Relaxed structures from a DFT study of the As vacancy at the Ga core of the Frank partial of vacancy type in GaAs (F-43m)

They can include metastable forms and reference structures, such as a clean host or a free molecule. Learned potentials proposed many of the starting structures, and made any amorphous part.

The defect in the dipole's cell (As307Ga308, charge +2, net moment 0.6 μB), relaxed in r2SCAN:
615
Lattice="21.3215 -21.2769 -1.8854 20.0624 21.2769 1.9412 0 0 16.0337" pbc="T T T"
As 23.966 -11.873 0.05
Ga 26.285 -11.037 0.028
As 26.294 -8.575 0.035
Ga 28.539 -7.602 0.008
As 33.068 -7.452 0.034
Ga 7.868 -6.643 0.039
As 28.519 -5.186 0.028
Ga 24.05 -4.487 0.047
As 7.919 -4.175 0.029
Ga 30.561 -3.852 0.04
As 35.283 -3.739 0.05
Ga 10.284 -3.622 -0.033
Ga 3.354 -2.955 0.027
As 24.211 -2.029 0.048
Ga 29.55 -1.646 0.009
Ga 26.487 -1.051 0.037
As 3.497 -0.471 0.04
As 37.712 -0.359 0.046
As 19.099 -18.346 0.084
Ga 21.488 -17.581 0.09
As 21.577 -15.118 0.069
Ga 23.935 -14.338 0.058
Ga 16.927 -14.112 0.066
As 16.991 -11.646 0.066
Ga 19.342 -10.948 0.062
Ga 12.427 -10.424 0.068
As 19.386 -8.494 0.063
As 12.444 -7.966 0.085
Ga 21.711 -7.736 0.054
Ga 14.813 -7.403 0.057
Ga 35.275 -6.262 0.052
As 21.743 -5.28 0.057
As 14.851 -4.969 0.061
Ga 17.197 -4.333 0.069
Ga 37.641 -2.854 0.054
As 17.257 -1.912 0.092
Ga 19.573 -1.175 0.072
Ga 12.709 -0.6 0.096
Ga 14.963 2.116 0.221
As 12.609 1.733 0.87
Ga 9.465 7.567 1.788
As 7.355 6.183 1.938
As 14.088 7.657 1.924
As 9.528 10.028 1.876
Ga 11.679 11.331 1.914
Ga 27.453 -14.291 2.033
As 27.469 -11.787 2.04
Ga 29.68 -10.624 2.014
As 29.756 -8.157 2.033
Ga 25.147 -7.764 2.039
As 8.963 -7.575 2.048
Ga 31.885 -6.786 2.04
As 25.155 -5.308 2.048
Ga 27.409 -4.378 2.03
As 31.886 -4.264 2.044
As 4.507 -3.834 2.029
Ga 6.898 -3.168 2.031
Ga 34.062 -2.938 2.048
Ga 23.023 -1.244 2.044
As 7.175 -0.655 2.022
As 34.074 -0.318 2.038
Ga 4.813 0.316 2.019
Ga 38.951 0.452 2.048
Ga 31.89 0.971 2.018
As 23.011 1.184 2.049
Ga 25.325 1.93 2.025
As 4.967 2.817 2.009
As 32.096 3.448 1.961
Ga 7.373 3.605 2.018
Ga 34.496 4.014 1.989
As 25.238 4.345 2.022
As 18.536 4.523 2.045
Ga 20.818 5.311 2.024
As 34.625 6.493 2.002
As 27.727 7.415 1.988
As 20.831 7.748 1.994
Ga 30.13 7.833 1.978
Ga 23.133 8.502 2.008
Ga 16.332 8.587 1.964
As 30.121 10.295 1.987
As 23.179 10.937 1.981
As 16.303 11.027 1.95
Ga 25.52 11.609 1.978
Ga 18.607 11.871 1.964
As 25.564 14.054 1.972
As 18.635 14.325 1.954
Ga 20.974 15.109 1.964
As 21.045 17.567 1.956
As 22.676 -18.408 2.098
Ga 17.919 -17.496 2.08
As 25.113 -15.148 2.065
As 18.048 -15.017 2.071
Ga 20.413 -14.281 2.072
As 20.472 -11.817 2.065
As 13.545 -11.344 2.065
Ga 22.809 -11.046 2.054
Ga 15.899 -10.722 2.071
As 22.84 -8.585 2.054
As 15.925 -8.271 2.073
Ga 18.273 -7.624 2.068
Ga 11.314 -6.97 2.059
As 18.304 -5.186 2.072
As 11.33 -4.486 2.068
Ga 20.619 -4.451 2.06
Ga 13.74 -4.12 2.066
As 20.713 -2.014 2.062
As 27.748 -1.943 2.052
As 13.716 -1.724 2.076
Ga 16.093 -1.078 2.083
As 16.265 1.316 2.099
Ga 18.531 2.093 2.068
Ga 13.989 5.262 2.129
Ga 27.459 5.08 2.354
As 11.566 4.744 2.538
As 12.752 1.497 3.388
As 10.845 6.881 3.663
Ga 12.891 8.277 3.907
As 12.888 10.713 3.925
As 15.147 14.249 3.944
As 17.504 17.598 3.948
As 19.969 20.876 3.946
Ga 26.268 -11.041 4.044
As 26.277 -8.579 4.047
As 12.453 -7.939 4.042
Ga 28.507 -7.581 4.027
As 33.073 -7.464 4.042
As 28.497 -5.181 4.041
As 35.283 -3.739 4.05
Ga 3.356 -2.959 4.026
Ga 29.539 -1.705 3.999
As 3.502 -0.476 3.999
Ga 1.162 0.396 3.994
As 30.545 0.479 4.031
Ga 35.361 0.509 4.033
Ga 15.047 2.112 4.034
As 8.555 2.61 4.046
As 35.59 3.039 4.006
Ga 3.746 3.65 3.994
As 21.896 4.452 4.04
Ga 31.17 4.471 4.002
Ga 17.429 5.349 4.048
As 31.208 6.927 4.008
Ga 33.575 7.473 4.013
As 24.257 7.635 4.003
As 17.431 7.781 3.989
Ga 26.586 8.302 4.008
Ga 19.723 8.593 4.001
As 26.64 10.726 3.979
As 19.743 11.039 3.975
Ga 29.022 11.241 3.991
Ga 15.128 11.774 3.953
Ga 22.066 11.809 3.984
As 22.118 14.26 3.971
Ga 24.472 14.973 3.977
Ga 17.465 15.131 3.956
Ga 19.872 18.401 3.956
As 19.096 -18.345 4.09
Ga 21.486 -17.585 4.1
As 21.572 -15.121 4.08
Ga 23.929 -14.344 4.071
Ga 16.943 -14.11 4.077
As 23.955 -11.878 4.061
As 17 -11.645 4.072
Ga 19.346 -10.953 4.071
Ga 12.443 -10.393 4.055
As 19.38 -8.503 4.07
Ga 21.703 -7.759 4.061
Ga 14.82 -7.373 4.083
Ga 7.863 -6.638 4.053
Ga 35.276 -6.263 4.058
As 21.713 -5.313 4.064
As 14.847 -4.935 4.094
Ga 24.013 -4.548 4.055
Ga 17.199 -4.325 4.078
As 7.906 -4.166 4.06
Ga 30.559 -3.887 4.053
Ga 37.64 -2.851 4.062
As 24.105 -2.114 4.061
As 17.26 -1.906 4.069
Ga 19.576 -1.167 4.057
Ga 26.367 -1.236 4.056
Ga 12.715 -0.79 4.135
As 37.709 -0.356 4.051
Ga 8.25 0.108 4.147
As 26.386 1.147 4.064
As 19.576 1.264 4.096
Ga 21.875 2.017 4.058
As 28.776 4.068 4.05
As 15.169 4.508 4.09
Ga 24.184 5.212 4.075
Ga 10.275 -3.645 4.175
Ga 11.028 3.087 4.251
As 10.359 -1.226 4.815
Ga 28.609 1.768 4.806
Ga 9.55 7.323 5.785
As 9.592 9.876 5.833
As 7.341 6.145 5.9
As 13.989 7.526 5.942
Ga 11.677 11.309 5.924
Ga 27.485 -14.313 6.047
As 27.481 -11.805 6.036
Ga 29.707 -10.67 5.957
As 29.766 -8.189 6.005
Ga 31.885 -6.793 6.041
As 4.472 -3.849 6.04
As 34.13 -0.343 6.047
Ga 4.667 0.336 6.029
Ga 31.941 0.859 6.032
As 4.949 2.819 5.998
As 32.154 3.403 6.013
Ga 7.372 3.597 6.016
Ga 34.529 4.014 6.021
As 25.335 4.341 6.03
Ga 27.657 5.067 6.012
As 34.647 6.503 6.019
As 27.713 7.461 6
As 20.848 7.739 6
Ga 30.113 7.887 6.005
Ga 16.244 8.518 5.983
Ga 23.153 8.496 6.009
As 30.135 10.337 6.001
As 23.183 10.932 5.988
As 16.279 10.98 5.963
Ga 25.525 11.599 5.992
Ga 18.586 11.848 5.975
As 25.563 14.046 5.985
As 18.626 14.308 5.963
Ga 20.967 15.102 5.971
As 21.043 17.561 5.961
As 22.684 -18.406 6.11
Ga 17.935 -17.493 6.095
As 25.128 -15.149 6.074
As 18.055 -15.014 6.085
Ga 20.415 -14.28 6.083
As 20.473 -11.816 6.077
As 13.539 -11.316 6.073
Ga 22.807 -11.047 6.067
Ga 15.902 -10.732 6.076
As 22.836 -8.588 6.067
As 15.927 -8.287 6.076
Ga 25.144 -7.768 6.054
As 8.978 -7.571 6.057
Ga 18.272 -7.63 6.076
Ga 11.366 -7.092 6.074
As 25.148 -5.317 6.059
As 18.294 -5.195 6.081
As 11.418 -4.665 6.083
Ga 20.608 -4.463 6.069
Ga 27.404 -4.386 6.05
As 31.892 -4.271 6.053
Ga 13.755 -4.012 6.101
Ga 6.841 -3.171 6.063
Ga 34.077 -2.953 6.055
As 20.666 -2.028 6.074
As 27.747 -1.958 6.051
As 13.866 -1.568 6.142
Ga 22.976 -1.263 6.063
Ga 16.216 -1.034 6.09
As 6.927 -0.641 6.083
Ga 38.957 0.452 6.056
As 22.946 1.165 6.066
As 16.069 1.37 6.14
Ga 25.22 1.91 6.062
Ga 18.402 2.107 6.088
As 18.504 4.534 6.074
Ga 13.896 5.074 6.077
Ga 20.797 5.299 6.05
As 12.104 3.436 6.387
As 10.39 -1.19 7.343
Ga 28.62 1.811 7.277
As 10.697 6.863 7.844
Ga 12.819 8.2 7.937
As 12.869 10.666 7.935
Ga 26.281 -11.044 8.046
Ga 28.532 -7.62 8.026
As 28.508 -5.21 8.044
As 7.921 -4.174 8.048
Ga 10.286 -3.621 7.985
Ga 3.355 -2.955 8.045
Ga 26.369 -1.227 8.043
Ga 8.337 0.203 7.963
Ga 1.159 0.398 8.032
As 30.542 0.491 8.037
As 8.582 2.82 8.045
As 35.616 3.039 8.027
Ga 3.763 3.651 8.002
As 28.749 4.12 7.967
As 21.918 4.451 8.042
Ga 31.14 4.487 7.995
Ga 24.213 5.201 8.013
As 31.214 6.942 8.006
Ga 33.578 7.495 8.016
As 24.265 7.629 8.009
As 17.443 7.779 7.984
Ga 26.599 8.294 8.014
Ga 19.733 8.589 7.994
As 26.639 10.719 8
As 19.745 11.035 7.98
Ga 29.015 11.253 8.003
Ga 15.106 11.759 7.957
Ga 22.067 11.802 7.988
As 15.14 14.244 7.952
As 22.11 14.252 7.978
Ga 24.46 14.961 7.985
Ga 17.461 15.13 7.963
As 17.505 17.6 7.954
Ga 19.878 18.405 7.963
As 19.992 20.881 7.954
As 19.098 -18.345 8.104
Ga 21.487 -17.581 8.108
As 21.574 -15.119 8.089
Ga 23.932 -14.341 8.076
Ga 16.946 -14.105 8.089
As 23.962 -11.877 8.068
As 17 -11.64 8.085
Ga 19.346 -10.952 8.082
Ga 12.439 -10.401 8.09
As 26.286 -8.586 8.053
As 19.379 -8.502 8.081
As 12.451 -7.948 8.104
Ga 21.7 -7.758 8.072
As 33.069 -7.456 8.051
Ga 14.822 -7.391 8.076
Ga 7.87 -6.643 8.059
Ga 35.274 -6.261 8.069
As 21.71 -5.312 8.075
As 14.854 -4.96 8.079
Ga 24.009 -4.548 8.063
Ga 17.2 -4.329 8.088
Ga 30.556 -3.894 8.055
As 35.283 -3.737 8.067
Ga 37.642 -2.852 8.071
As 24.107 -2.112 8.063
As 17.255 -1.909 8.112
Ga 29.541 -1.703 8.052
Ga 19.569 -1.174 8.092
Ga 12.713 -0.6 8.114
As 3.497 -0.471 8.057
As 37.709 -0.357 8.064
Ga 35.36 0.509 8.06
As 26.41 1.156 8.054
As 19.581 1.258 8.067
Ga 21.877 2.016 8.075
As 15.112 4.521 8.122
Ga 17.386 5.35 8.085
Ga 14.97 2.114 8.242
Ga 10.72 4.355 8.16
As 12.614 1.732 8.889
Ga 9.463 7.566 9.805
Ga 27.631 4.971 9.94
As 14.087 7.658 9.94
As 9.525 10.027 9.893
Ga 11.678 11.327 9.93
Ga 29.679 -10.626 10.033
Ga 27.406 -4.391 10.048
As 4.508 -3.834 10.046
Ga 6.898 -3.168 10.049
As 27.73 -1.959 10.048
As 7.175 -0.654 10.039
Ga 4.813 0.317 10.036
As 4.965 2.818 10.025
As 32.16 3.474 10.014
Ga 7.372 3.605 10.034
Ga 34.548 4.026 10.028
As 25.302 4.366 10.03
Ga 20.821 5.308 10.043
As 7.352 6.183 9.955
As 34.65 6.514 10.021
As 27.727 7.39 9.997
As 20.84 7.745 10.01
Ga 30.114 7.874 10.011
Ga 23.148 8.493 10.004
Ga 16.331 8.587 9.979
As 30.13 10.327 10.008
As 23.184 10.931 9.996
As 16.303 11.027 9.966
Ga 25.524 11.608 9.998
Ga 18.607 11.871 9.979
As 25.566 14.053 9.992
As 18.635 14.325 9.97
Ga 20.975 15.11 9.98
As 21.045 17.567 9.973
As 22.676 -18.408 10.116
Ga 17.926 -17.496 10.108
As 25.112 -15.149 10.084
As 18.049 -15.018 10.097
Ga 20.414 -14.282 10.095
Ga 27.452 -14.291 10.052
As 20.471 -11.819 10.087
As 27.468 -11.788 10.059
As 13.548 -11.338 10.084
Ga 22.808 -11.05 10.075
Ga 15.902 -10.72 10.088
As 22.837 -8.591 10.074
As 15.924 -8.269 10.092
As 29.754 -8.16 10.052
Ga 25.145 -7.772 10.06
As 8.963 -7.574 10.071
Ga 18.272 -7.625 10.087
Ga 11.314 -6.97 10.082
Ga 31.887 -6.794 10.059
As 25.149 -5.319 10.064
As 18.3 -5.187 10.093
As 11.331 -4.486 10.088
Ga 20.615 -4.455 10.082
As 31.89 -4.274 10.059
Ga 13.741 -4.12 10.087
Ga 34.059 -2.937 10.063
As 20.701 -2.017 10.086
As 13.717 -1.724 10.097
Ga 23.008 -1.247 10.073
Ga 16.095 -1.078 10.107
As 34.062 -0.31 10.056
Ga 38.952 0.453 10.065
Ga 31.872 0.991 10.053
As 23.02 1.181 10.08
As 16.271 1.316 10.123
Ga 25.33 1.957 10.085
Ga 18.54 2.091 10.095
As 18.538 4.522 10.067
Ga 13.99 5.262 10.146
As 11.567 4.744 10.553
As 12.752 1.496 11.407
As 10.844 6.88 11.68
As 28.778 4.111 11.919
Ga 12.89 8.277 11.923
As 12.888 10.713 11.942
Ga 28.509 -7.578 12.047
Ga 3.355 -2.958 12.042
As 3.502 -0.476 12.015
Ga 1.162 0.396 12.011
Ga 35.363 0.507 12.047
As 35.601 3.038 12.045
Ga 3.746 3.65 12.011
Ga 31.177 4.491 12.039
Ga 24.203 5.212 12.03
As 31.216 6.944 12.022
Ga 33.582 7.481 12.028
As 24.263 7.635 12.014
As 17.432 7.781 12.004
Ga 26.599 8.287 11.979
Ga 19.724 8.594 12.011
As 26.645 10.716 12.001
As 19.743 11.039 11.99
Ga 29.024 11.243 12.014
Ga 15.128 11.774 11.969
Ga 22.067 11.808 11.994
As 15.147 14.249 11.96
As 22.118 14.26 11.986
Ga 24.473 14.972 11.996
Ga 17.465 15.131 11.971
As 17.504 17.598 11.963
Ga 19.873 18.401 11.972
As 19.969 20.877 11.963
As 19.1 -18.347 12.113
Ga 21.489 -17.585 12.121
As 21.574 -15.122 12.1
Ga 23.931 -14.343 12.091
Ga 16.928 -14.116 12.101
As 23.956 -11.877 12.082
As 16.99 -11.653 12.091
Ga 19.339 -10.956 12.092
Ga 26.269 -11.039 12.064
Ga 12.433 -10.413 12.079
As 26.279 -8.577 12.069
As 19.377 -8.505 12.09
As 12.447 -7.955 12.063
Ga 21.702 -7.757 12.08
As 33.073 -7.465 12.062
Ga 14.813 -7.383 12.104
Ga 7.862 -6.638 12.073
Ga 35.276 -6.264 12.073
As 21.718 -5.309 12.084
As 28.501 -5.176 12.061
As 14.844 -4.944 12.115
Ga 24.019 -4.539 12.07
Ga 17.196 -4.33 12.1
As 7.905 -4.167 12.078
Ga 30.559 -3.875 12.058
As 35.283 -3.739 12.064
Ga 37.641 -2.852 12.078
As 24.123 -2.102 12.078
As 17.262 -1.909 12.093
Ga 29.538 -1.69 12.051
Ga 19.579 -1.168 12.085
Ga 26.386 -1.21 12.065
As 37.711 -0.357 12.066
As 30.526 0.504 12.069
As 26.453 1.174 12.115
As 19.591 1.263 12.125
Ga 21.897 2.013 12.089
Ga 15.046 2.113 12.052
As 8.553 2.61 12.062
As 21.911 4.45 12.058
As 15.169 4.509 12.107
Ga 17.43 5.35 12.066
Ga 10.274 -3.646 12.193
Ga 12.714 -0.791 12.154
Ga 8.249 0.108 12.164
Ga 11.026 3.087 12.266
As 10.358 -1.227 12.832
Ga 28.662 1.897 12.888
Ga 27.505 5.138 13.653
Ga 9.55 7.323 13.804
As 7.342 6.145 13.918
As 9.593 9.875 13.851
Ga 11.678 11.309 13.943
Ga 29.709 -10.668 13.975
As 29.77 -8.186 14.023
Ga 4.667 0.337 14.045
Ga 31.961 0.862 14.04
As 4.95 2.819 14.015
As 32.127 3.39 14.041
Ga 7.373 3.597 14.034
Ga 34.505 4.01 14.049
As 34.627 6.49 14.037
As 13.989 7.528 13.958
As 27.72 7.465 14.034
As 20.844 7.739 14.013
Ga 30.129 7.854 14.042
Ga 16.244 8.52 13.998
Ga 23.144 8.502 14.004
As 30.128 10.311 14.024
As 23.182 10.936 14.002
As 16.278 10.981 13.979
Ga 25.526 11.593 14.007
Ga 18.586 11.849 13.99
As 25.563 14.041 14.003
As 18.625 14.309 13.979
Ga 20.967 15.101 13.986
As 21.043 17.561 13.977
As 22.688 -18.407 14.128
Ga 17.927 -17.496 14.113
As 25.131 -15.15 14.091
As 18.05 -15.017 14.102
Ga 20.412 -14.28 14.101
Ga 27.488 -14.312 14.065
As 20.472 -11.816 14.094
As 27.484 -11.804 14.054
As 13.48 -11.409 14.09
Ga 22.807 -11.043 14.086
Ga 15.853 -10.783 14.094
As 22.839 -8.582 14.085
As 15.903 -8.326 14.094
Ga 25.145 -7.758 14.073
As 8.974 -7.581 14.075
Ga 18.253 -7.649 14.094
Ga 11.361 -7.099 14.092
Ga 31.886 -6.784 14.058
As 25.156 -5.302 14.077
As 18.292 -5.208 14.1
As 11.415 -4.671 14.1
Ga 20.609 -4.464 14.09
Ga 27.408 -4.371 14.069
As 31.887 -4.261 14.067
Ga 13.751 -4.017 14.119
As 4.471 -3.849 14.056
Ga 6.839 -3.169 14.079
Ga 34.077 -2.957 14.07
As 20.687 -2.027 14.097
As 27.761 -1.939 14.057
Ga 23.005 -1.256 14.092
Ga 16.213 -1.035 14.109
As 6.926 -0.64 14.1
As 34.138 -0.351 14.06
Ga 38.959 0.45 14.073
As 22.994 1.172 14.099
Ga 25.287 1.892 14.122
Ga 18.399 2.108 14.103
As 25.3 4.327 14.055
As 18.508 4.535 14.09
Ga 13.893 5.076 14.093
Ga 20.803 5.3 14.06
As 13.864 -1.572 14.161
As 16.066 1.369 14.156
As 12.101 3.439 14.402
As 10.388 -1.192 15.36
Ga 28.907 2.353 15.355
As 10.698 6.862 15.861
Ga 8.336 0.202 15.98
Ga 1.16 0.398 16.05
As 30.529 0.558 16.035
As 35.606 3.031 16.043
Ga 3.766 3.651 16.02
Ga 30.715 4.171 15.99
Ga 24.202 5.241 16.034
As 31.069 6.719 16.02
Ga 33.463 7.368 16.033
As 24.233 7.651 16.028
As 17.441 7.781 15.999
Ga 12.821 8.2 15.955
Ga 26.56 8.281 16.033
Ga 19.73 8.592 16.008
As 12.87 10.666 15.953
As 26.64 10.707 16.019
As 19.742 11.036 15.996
Ga 29.016 11.241 16.021
Ga 15.107 11.759 15.974
Ga 22.063 11.802 16.004
As 15.141 14.243 15.968
As 22.109 14.253 15.995
Ga 24.459 14.962 16
Ga 17.462 15.129 15.979
As 17.505 17.599 15.971
Ga 19.878 18.404 15.98
As 19.993 20.88 15.971
Ga 35.363 0.502 16.073
As 19.579 1.258 16.077
As 26.64 1.371 16.089
Ga 21.875 2.013 16.083
As 8.583 2.819 16.062
As 21.92 4.45 16.057
As 15.111 4.522 16.137
Ga 17.384 5.352 16.098
Ga 10.719 4.354 16.179
